Simulation summary

| Crystal | Symmetry | System | Method | Electronic DOS in a window of about ±0.4 eV centered on the Fermi energy [states/eV per atom] |
|---|---|---|---|---|
| Si2CGe | R3m | Al substituting for Si (3-fold site), under +0.5% of biaxial strain in the (0001) plane (on the ordered crystal's own axes), 3.85% Al | PBE | 0.192 |